DFT results

| Formula | Space group | Case | Functional | Remark | eQV_zz/h at the ¹⁷O nucleus [MHz] | net spin within the atom's Voronoi cell [electrons] |
|---|---|---|---|---|---|---|
| magnesium oxide | - | substitutional boron impurity at the magnesium site next to a substitutional scandium impurity at the magnesium site, charge +1, spin 1/2, about Cs symmetry, nucleus: O with 1 B at 1.54 Å and 5 Mg at 2.10 to 2.38 Å, 1.54 Å from the atom with the most spin | r2SCAN on HSE06 geometries | - | -4.23 | 0.046 |
| polar orthorhombic hafnium oxide | Pca2₁ | substitutional lanthanum impurity at the hafnium site next to a vacancy on the oxygen sublattice, charge 0, spin 1/2, on the O site with 3 Hf at a mean 2.10 Å, about C1 symmetry, nucleus: O with 4 Hf at 2.09 to 2.32 Å, 2.2 Å from the atom with the most spin | r2SCAN on HSE06 geometries | the electron may be partly the host's own | -0.96 | 0.084 |